First-principles data

We ran HSE06 on RbNaMg2As2 (P4mm, #99) and found that its theoretical electronic band gap is 1.50 eV. When Ti4VN4 (I4/m, #87) is calculated with r2SCAN, the titanium 3d density of states at the Fermi energy per eV per titanium atom is 0.50, the vanadium 3d density of states at the Fermi energy per eV per vanadium atom is 0.73 and the nitrogen 2p density of states at the Fermi energy per eV per nitrogen atom is 0.079. We ran r2SCAN+rVV10 on Cs3La2US6 (C2/m, #12) and found that its atomic volume is 31.7 Å3/atom. When La2PdPt3Ge4 (P-4m2, #115) is calculated with r2SCAN, the average volume of lanthanum atoms by Bader partitioning is 21.1 Å³, the average volume of palladium atoms by Bader partitioning is 19.3 Å³, the average volume of platinum atoms by Bader partitioning is 23.1 Å³ and the average volume of germanium atoms by Bader partitioning is 15.9 Å³.